Computed values

Calculations on Pd1 Sm1 Zn1 (P-62m) with SevenNet-l3i5 (machine-learned potential) (remark: doubtful: it relaxed to a cell whose proportions differ from the given one's by over 8%) yield a volume of 21 Å³ per atom. Calculations on Hg1 S2 Zn1 (Pmc21) with HSE06 yield a unit-cell parameter a of 3.981 angstrom, a lattice parameter b of 6.960 angstrom, a unit cell dimension c of 6.571 angstrom, a mass density of 6.021 g/cc, an average nearest-neighbor distance of 2.404 angstrom and a minimum atomic pair distance r_min of 2.346 angstrom. With PET-OMAD-S (machine-learned potential), we obtain for Cs2 Ge2 Hg3 S8 (P-1) a volume of 28 Å³ per atom. Calculations on V substituting for In in TiAl3-type Pd3In (I4/mmm) (1 in 8) with HISS (remark: doubtful) yield a total spin magnetic moment of the cell of 2.707 Bohr magnetons. With PBEsol, we obtain for Br2 Cl4 K2 Ru1 (I4/mmm) an E_f of -1.2 eV atom⁻¹. Calculations on Ge2 S5 Se1 Te1 (Cm) with rev-vdW-DF2 yield a volume of 22 Å³ per atom. With PBEsol, we obtain for Ti-site Ta (site 1 of 3) in As2 C2 Hf1 Ti3 (P3m1) (1 in every 12 substituted) a ΔE_sub of 0.3 eV. Calculations on Lu2Pt (Pnma) with HSE06 yield a density of states within about 0.4 eV of the Fermi energy of 0.692 states/eV per atom. With HISS, we obtain for Cu4 Ge2 Mn3 (P-62m) a density of states within about 0.4 eV of the Fermi energy of 0.243 states/eV per atom, a spin polarisation in the vicinity of the Fermi level of -20.55 % and a maximum site-projected spin moment of 4.092 Bohr magnetons. With MACE-MPA-0 (machine-learned potential), we obtain for Sr-site Y in Ag4 Pd1 Sr1 (F-43m) (1 in every 4 substituted) a ΔE_sub of -0.8 eV. Calculations on Mg-site Ca in Bi2 Fe1 Mg1 O6 (R3) (1 in every 4 substituted) with r2SCAN (remark: doubtful: the cells may differ in a second way, such as a distortion that only some of them made, so their differences needn't come from the stated change) yield a ΔE_sub of -0.8 eV. Calculations on a neutral As vacancy (site 1 of 3) in Ga4BAs3Sb2 (R3m) (40-atom cell) with r2SCAN+D3(BJ) (remark: doubtful: the moment doesn't fit the electron count, so bands are partly filled on this k-mesh) yield a total spin magnetic moment of the cell of 0.556 Bohr magnetons and a maximum site-projected spin moment of 0.089 Bohr magnetons. With HSE06, we obtain for C1 Co1 Fe1 Ge2 La2 (Cm) a computed band gap E_g of 0.0 eV. With PBEsol, we obtain for Ni-site Co (site 2 of 3) in Ni6 Pd1 (R-3m) (x_Co = 16.7%) a density of states within about 0.4 eV of the Fermi energy of 1.370 states/eV per atom, a spin polarisation in the vicinity of the Fermi level of -64.36 %, a total spin magnetic moment of the cell of 5.197 Bohr magnetons and a maximum site-projected spin moment of 1.755 Bohr magnetons. With HSE06+D3(BJ), we obtain for a neutral Se vacancy (site 2 of 3) in In4Se3S (P-3m1) (48-atom cell, from the pure elements) (remark: doubtful: it includes the strain energy of another functional's geometry) an E_f of 2.8 eV. With r2SCAN, we obtain for a (11-20)-oriented Au1 Cu1 Ga2 O4 surface (P-6m2) (6.0 Å thick film) an average nearest-neighbor distance of 1.885 angstrom, a film thickness measured between the outermost atomic centers of 4.665 angstrom and a minimum atomic pair distance r_min of 1.831 angstrom. With HSE12, we obtain for potassium tribromide (KBr3) (P-1) a computed direct gap E_g,dir of 2.562 eV. Calculations on a (110)-oriented In2 Ir3 V1 surface (P4/mmm) (6.2 Å thick film) with r2SCAN yield a workfunction of 4.6 eV. Calculations on a neutral Ge vacancy (site 1 of 10) in Ge5 Si2 (R3m) (supercell size: 42 atoms) with LDA yield a computed highest occupied to lowest unoccupied eigenvalue gap of 0.000 eV. With MS-B86bl, we obtain for a (001)-oriented Pt3 W1 surface (Pmmn) (9.7 Å thick film) a density of states within about 0.2 eV of the Fermi energy of 0.668 states/eV per atom. Calculations on a neutral Al vacancy (site 3 of 5) in Al7 Cu1 Ni1 Pt3 (Amm2) (supercell size: 24 atoms) with optB88-vdW yield a density of states within about 0.4 eV of the Fermi energy of 0.518 states/eV per atom. Calculations on Mo1 Ta1 (P4/nmm) with EAM (force field) yield a volume of 17 Å³ per atom. Calculations on N-site O (site 1 of 4) in Al2 Ga1 N3 (C2/m) (1 in every 18 substituted) with PBEsol yield a ΔE_sub of -0.7 eV. Calculations on Te-site As (site 3 of 3) in Hg5 S1 Se1 Te3 (Cm) (1 in every 9 substituted) with HSE06 (remark: doubtful: it includes the strain energy of another functional's geometry) yield a ΔE_sub of 1.2 eV. Calculations on CsRb3C4O4 (Amm2) with HSE06 (remark: doubtful: the cell and its end members may not have kept one structure) yield a mixing energy relative to CsCO and RbCO in the I4/mmm structure of 6.216 meV per atom. Calculations on NbNiSi2 (P4/nmm) with SOGGA yield a density of states within about 0.4 eV of the Fermi energy of 0.579 states/eV per atom, a spin polarisation in the vicinity of the Fermi level of -3.21 % and a maximum site-projected spin moment of 0.149 Bohr magnetons. With HSE06, we obtain for a (100)-oriented Ir1 Sn4 surface (P4/nbm) (12.7 Å thick film) (remark: doubtful: it includes the strain energy of another functional's geometry) a specific surface energy of 1.0 J/m^2. With r2SCAN+SOC, we obtain for a (100)-oriented Mo1 Pt4 surface (I4/m) (15.5 Å thick film) (remark: doubtful: it includes the strain energy of another functional's geometry) a specific surface energy of 2.6 J/m^2. Calculations on a neutral Si vacancy in In3 La3 Rh1 Si2 (P31m) (supercell size: 27 atoms) with PBEsol yield a density of states within about 0.4 eV of the Fermi energy of 0.545 states/eV per atom. With revTPSS, we obtain for the (11-20) surface of LiBaBi (P63/mmc) (9.9 Å film) an EA of 2.5 eV. With HISS+SOC, we obtain for a (11-20)-oriented B4 Hf1 Zr1 surface (P6/mmm) (6.3 Å thick film) a workfunction of 4.2 eV. With PBEsol, we obtain for a neutral Ga vacancy (next to 8 Ga, 2 Hf and 2 Sc) in Ga6 Hf1 Sc1 (P4/mmm) (32-atom supercell, referenced to the pure elements) an E_f of 0.7 eV.